r²SCAN ΔSCF on r²SCAN+rVV10 geometries gives an F atom (in F4Mo; bonded to Mo; F-Mo 1.83 Å) of reacted MoF6 (split into F4Mo (on Ga and O) and 2 × F (on Ga)) on pristine (010) facet of β-phase Ga₂O₃ (surface concentration Γ = 0.73 nm⁻²) (remark: not checked against measurements; the surface is metastable, as it has a lower form; other products may be lower) a F 1s CLS in the initial-state approximation, relative to F bonded to Mo in isolated MoF₆ molecules of -0.46 eV. r²SCAN ΔSCF on r²SCAN+rVV10 geometries gives an F atom (in ClF; bonded to Cl) of reacted ClF3 (split into ClFO (with O from the slab, with no bond to the surface) and 2 × F (on Al)) on am-Al₂O₃ with a surface OH concentration of 7.2 per nm² (surface concentration Γ = 0.90 nm⁻²) (remark: not checked against measurements; one small patch, and a learned potential made the glass; the surface is metastable, as it has a lower form; other products may be lower) an initial-state F 1s core-level shift vs. F bonded to Cl in gas-phase ClF₃, averaged over 3 such atoms of -0.55 eV. r²SCAN ΔSCF on r²SCAN+rVV10 geometries predicts that an F atom (in ClF; bonded to Cl) of reacted ClF3 (split into ClF2 (on In and O) and F (on In)) on In₂O₃(111) (bixbyite, clean surface) (surface concentration Γ = 0.56 nm⁻²) (remark: not checked against measurements; other products may be lower) has an initial-state F 1s core-level shift vs. F bonded to Cl in gas-phase ClF₃, averaged over 3 such atoms of -0.55 eV.